DFT results

According to HSE06, oxygen vacancy with incorporated hydrogen near the interface between amorphous ZrO2 and the amorphous Al2O3 beneath it (in the amorphous ZrO2, 5.4 Å away from interface 1) (remark: one site in one model; a metastable level; the glass itself may hold the carrier; includes a wider rearrangement of the stack; its depth differs with its charge; this method missed its lab check) has an Et − Ev (+1/0), a-ZrO2 of 4.42 eV and an Et − Ev (0/-1), a-ZrO2 of 4.27 eV.